Calculated properties

With rev-vdW-DF2//r²SCAN+rVV10, we obtain for the reaction Mo(NMe2)3* + H2 → MoH(NMe2)2* + HNMe2 on amorphous HfO2 (6.7 OH per nm²) with Mo(NMe2)4 chemisorbed at a surface O-H site as O-Mo(NMe2)3* after loss of one dimethylamine molecule (1.19 nm² periodic slab model) (remark: not checked against measurements; one patch of a glass that a learned potential made; the precursor's own reaction is doubtful) an activation barrier from the adsorbed state of 0.74 eV, an ETS relative to the separated reactants of 0.65 eV, a reaction energy with the products still adsorbed, referenced to the separated reactants of -0.07 eV, a reaction energy between isolated reactants and isolated products of 0.55 eV and an energy required to desorb the gaseous product of 0.62 eV. With rev-vdW-DF2//r²SCAN+rVV10, we obtain for the reaction Si(OH)(OtBu)3 → Si(OtBu)3* + OH* (Si(OH)(OtBu)3 = tris(tert-butoxy)(hydroxy)silane) at a full inhibitor layer of butanethiol (bound by BuSH → C4H9S* + ½ H2; 6.1 per nm²), less one molecule per cell, on bare W(110) (1.48 nm² cell) (remark: not checked against measurements; a surface atom is drawn up, over an unknown barrier; from a constrained structure, not a true saddle; its electronic state is in doubt; the reference layer relaxed to a lower form) an ETS relative to the separated reactants of 6.92 eV, an activation barrier from the adsorbed state of 7.57 eV and a TS energy on the inhibited surface relative to that on the uninhibited surface, each at its best site of 8.43 eV. Calculations on (cyclopentadienyl)tris(dimethylamido)zirconium adsorbed on a full inhibitor layer of butanethiol (bound by BuSH → C4H9S* + ½ H2; 5.6 per nm²), less one molecule per cell, on clean (100) surface of TiN (surface cell area 1.78 nm², p = 10 Pa) with transition-state theory on optB88-vdW//r²SCAN+rVV10 (remark: not checked against measurements; its electronic state is in doubt; the reference layer relaxed to a lower form; with estimated vibrations) yield a log10(equilibrium coverage) of the molecularly adsorbed species at 250 °C, as a fraction of sites and with reactions neglected of -7.8. Calculations on the reaction MoH(C5H5)2* + H2 → MoH2(C5H5)2* + H* (with that H on an atom that held the fragment, and then MoC10H12 leaves to the gas) on product state of O-H* + MoCp2H2 → O-MoH(C5H5)2* + H2 on a-SiO2 at 4.1 OH nm⁻² (surface cell area 1.45 nm², p = 10 Pa) with transition-state theory on ωB97M-V//r²SCAN+rVV10 (remark: not checked against measurements; an approximate top, which may be no true saddle; one patch of a glass that a learned potential made; the precursor's own reaction is doubtful; the slab has a lower form) yield an Arrhenius activation energy of the surface reaction starting from the adsorbed state at 250 °C of 1.26 eV, a log10(k/s⁻¹) from the adsorbed state at 250 °C of -0.5, a log10 of the rate constant of the reverse reaction in s⁻¹ at 250 °C of 1.0 and a log10 of the reactive sticking coefficient at 250 °C of -13.2. Calculations on the reaction [C3H4F3S]* + Hf(NMe2)4 → NMe2* + [C3H4F3S]Hf(NMe2)3 (Hf(NMe2)4 = tetrakis(dimethylamido)hafnium) at a full inhibitor layer of CF3C2H4SH (bound by CF3C2H4SH → C3H4SF3* + ½ H2; 5.7 per nm²), less one molecule per cell, on clean ruthenium (0001) surface (surface cell area 1.57 nm², p = 10 Pa) with transition-state theory on optB88-vdW//r²SCAN+rVV10 (remark: not checked against measurements; a surface atom is drawn up, over an unknown barrier; from a constrained structure, not a true saddle; the final products' energy is unknown; the reference layer relaxed to a lower form; with estimated vibrations) yield a log10 of the site-normalized net reaction rate in s⁻¹ at 150 °C, with competing channels neglected of -59.1, a log10 of the site-normalized net reaction rate in s⁻¹ at 250 °C, with competing channels neglected of -49.1 and a log10 of the site-normalized net reaction rate in s⁻¹ at 350 °C, with competing channels neglected of -42.2. Calculations on the reaction [C4H10O3P]* + HfI4 → I* + [C4H10O3P]HfI3* at a full inhibitor layer of butylphosphonic acid (bound by BuPO3H2 → PC4H10O3* + ½ H2; 5.4 per nm²), less one molecule per cell, on clean copper (111) surface (surface cell area 1.48 nm², p = 10 Pa) with transition-state theory on r²SCAN+rVV10 (remark: not checked against measurements; a lower path may exist; from a constrained structure, not a true saddle; the reference layer relaxed to a lower form; the top may be a constrained point on the way into the layer; with estimated vibrations) yield an Arrhenius activation energy of the surface reaction starting from the adsorbed state at 250 °C of 1.97 eV, a log10 A (s⁻¹), reaction from the adsorbed state, 250 °C of 13.1, a log10(k/s⁻¹) from the adsorbed state at 250 °C of -5.9, a log10 of the rate constant of the reverse reaction in s⁻¹ at 250 °C of -8.4 and a log10 of the reactive sticking coefficient at 250 °C of -21.0.